Computed values

At the LDA level, Cu2FeSnS4 in I-42m (remark: not the ground state) shows an average DOS within approximately ±0.2 eV of the Fermi level of 0.382 states/eV per atom, a spin polarization near the Fermi level of -61.29 % and a largest atomic spin magnetic moment of 3.181 μB.
According to MN15-L, In3GaAs4 in I4/mmm (at 2 GPa) has an average DOS within approximately ±0.2 eV of the Fermi level of 0.531 states/eV per atom.
At the HSE06 level, Au4Ag4Cd intermetallic in I4/mmm shows an average DOS within approximately ±0.2 eV of the Fermi level of 0.239 states/eV per atom.
At the r2SCAN+rVV10 level, the niobium silicide NbSi2 in Cmcm shows an average DOS within approximately ±0.2 eV of the Fermi level of 0.378 states/eV per atom.
According to optB88-vdW, simple cubic Si (biaxially strained by +1.5% in the (001) plane) has an average DOS within approximately ±0.2 eV of the Fermi level of 0.465 states/eV per atom and an average vF of 12.70 10⁵ m/s.
At the PBEsol level, InCu2Sb in P21/m shows an average DOS within approximately ±0.2 eV of the Fermi level of 0.336 states/eV per atom.
According to rev-vdW-DF2, hexagonal Pd2Si (biaxially strained by +2% in the (10-10) plane) has an average DOS within approximately ±0.2 eV of the Fermi level of 0.223 states/eV per atom.
At the LDA level, Rb2AgF5 in P4/mmm (-1.5% uniaxial strain along [100]) shows an average DOS within approximately ±0.2 eV of the Fermi level of 0.540 states/eV per atom, an E_strained − E_unstrained of 0.398 meV per atom and a σ (uniaxial, tension positive) of -0.775 GPa.
According to r2SCAN, Sc4IrNi2Zn intermetallic in R-3m (uniaxial ε_[1-100] = -1.5%, ε⊥ = 0) has an average DOS within approximately ±0.2 eV of the Fermi level of 0.571 states/eV per atom, an E_strained − E_unstrained of 2.524 meV per atom and a σ (uniaxial, tension positive) of -3.014 GPa.
At the LDA level, CuZr in Cm shows an average DOS within approximately ±0.2 eV of the Fermi level of 1.002 states/eV per atom.
At the TM level, β′-TaRu (biaxially strained by +0.5% in the (100) plane) shows an average DOS within approximately ±0.2 eV of the Fermi level of 0.987 states/eV per atom, an average vF of 4.843 10⁵ m/s, an E_strained − E_unstrained of 0.943 meV per atom and a mean biaxial stress (tension positive) of 2.032 GPa.
At the BEEF-vdW level, MoRh6Ga intermetallic in P4/mmm shows an average DOS within approximately ±0.2 eV of the Fermi level of 0.669 states/eV per atom.